DFT results

Formula	Space group	Case	Method	Lattice thermal conductivity [W/(m K)]	Isotopically pure lattice thermal conductivity [W/(m K)]	Lattice thermal conductivity in 100 nm grains [W/(m K)]	Lattice thermal diffusivity [mm²/s]	Isochoric heat capacity [MJ/(m³ K)]	Heat capacity weighted anharmonic linewidth percent of frequency
PdSeO4 (palladium selenate)	C2/c, #15	evaluated at temperature T = 600 K	r2SCAN meta-GGA	2.2	2.2	1.9	0.90	2.45	7.5